{"compound": "ordered ScTa0.5Nb0.5O4", "space_group": "I-4", "method": "SevenNet-0 (machine-learned potential)", "remark": "doubtful: the cell and its end members may not have kept one structure", "energy of mixing from ScNbO4 and ScTaO4 in the I41/a structure [meV/atom]": 0.145}